According to DFT (r2SCAN), BaRhPtGe2 (I-4m2) has a density of states at the Fermi energy including spin-orbit interaction of 0.43 per eV per atom.